Computed values

crystal  case  theory  remark  min. nonbonded d(C···Ti), C in adsorbate, Ti in surface [Å]  largest change in carbon-hydrogen bond length on adsorption [Å]
CH4 adsorbed on fluorinated anatase TiO2(001), with 4.7 terminal F per nm²  coverage 0.78 per nm², intact  r2SCAN+rVV10  the real surface's reconstruction is left out  3.67  0.002